| compound | symmetry | system | method | remark | workfunction [eV] | expt. |
|---|---|---|---|---|---|---|
| PtSSe | - | phosphorus at the selenium position in a sheet, sublattice concentration 1/12 | DFT (PBEsol) | doubtful | 5.2 | - |
| (001) face-centered cubic Tc surface | - | t_film = 3.9 Å | DFT (PBE) | - | 4.2 | Tc (P63/mmc): work function = 4.58 eV (polycrystal) |
| (101) L10 NiFe surface | #123 | t_film = 16.5 Å | DFT (PBE) | - | 4.9 | - |
| MnFe | P4/mmm | (110) surface, 5.1 Å film | DFT (PBEsol) | doubtful | 5.0 | - |
| MgSc2Al | - | (110)-oriented film, approx. thickness 7 Å, Cd instead of the outermost Mg | DFT (PBEsol) | - | 4.0 | - |
| (001) SnGeO4 surface | #113 | t_film = 12.2 Å | AM05 | - | 5.7 | - |
| (11-20) NiAs-type CrSb surface | #194 | t_film = 8.0 Å | DFT (PBEsol) | - | 4.6 | - |
| (010) TaWSi4 surface | #65 | t_film = 16.0 Å | DFT (PBE) | - | 4.4 | - |
| (100) LaCuSb2 surface | #129 | t_film = 4.4 Å | DFT (r2SCAN) | - | 4.2 | - |
| (110) L21 Co2MnSi surface | - | t_film = 3.9 Å | DFT (r2SCAN) | doubtful | 4.6 | - |
| WMoTe4 | - | arsenic at the tellurium position (next to 2 Mo and 1 W) in a sheet, sublattice concentration 1/24 | DFT (PBEsol) | doubtful | 4.8 | - |
| CuAl2S4 | - | 2D sheet | rSCAN | doubtful | 7.0 | - |
| (10-10) delta-AuSn surface | #194 | t_film = 7.5 Å | DFT (PBEsol) | - | 4.2 | - |
| (0001) TiTa2 surface | #164 | t_film = 11.3 Å | vdW-DF2 | - | 3.5 | - |
| HfSiC2 | - | (11-20)-oriented film, thickness ≈ 10 Å, indices referred to the ordered cell, Ta substituted for the outermost Hf | DFT (r2SCAN) | - | 3.9 | - |
| (100) WPt3 surface | #139 | t_film = 3.9 Å | DFT (PBE) | - | 5.5 | - |
| VNbO4 | P-421m | (100) surface, 9.4 Å film | RPBE | - | 5.2 | - |
| (001) W2MoSi6 surface | #21 | t_film = 19.8 Å | SCAN | - | 4.3 | - |
| (11-20) TaWN2 surface | #187 | t_film = 7.3 Å | DFT (PBEsol) | - | 4.6 | - |
| VS2 | P-3m1 | sheet, 4 layers | rSCAN | - | 5.7 | - |
| TiCu | - | (100) film, about 8 Å thick, with Ag for the outermost Cu | DFT (LDA) | - | 4.1 | - |
| (11-20) PdNi2 surface | #164 | t_film = 5.3 Å | vdW-DF-cx | - | 4.4 | - |
| Ta2MoReS8 | #8 | 2D sheet, 2-layer | PBE+D3(BJ) | - | 5.5 | - |
| (10-10) PtCdAl2 surface | #164 | t_film = 10.7 Å | DFT (PBE) | - | 3.8 | - |